Computed values

Compound & Theory & Remark & log10 of the second-order rate constant (cm^3 molecule^-1 s^-1) for the S = 3/2 pathway at 100 °C in the infinite-pressure limit & log10 of the second-order rate constant (cm^3 molecule^-1 s^-1) for the S = 3/2 pathway at 200 °C in the infinite-pressure limit & log10 of the second-order rate constant (cm^3 molecule^-1 s^-1) for the S = 3/2 pathway at 300 °C in the infinite-pressure limit & log10 of the second-order rate constant (cm^3 molecule^-1 s^-1) for the S = 3/2 pathway at 400 °C in the infinite-pressure limit \\
\hline
homogeneous gas-phase protolytic reaction between RhF5I and HI producing RhF4I2 and HF & transition-state theory with Eckart tunneling on ωB97M-V//ωB97X-D3(BJ) & this method missed its lab check on rates; in ωB97M-V at 300 °C it's limited by collisions, so only an upper bound; spin-contaminated; a ground state's spin is unsure; needs a change of spin, so may be far slower; a far lower saddle may exist; overstated, as the saddle lies below the reactants; a path in another spin may be far faster & -9.6 & -9.6 & -9.5 & -9.5 \\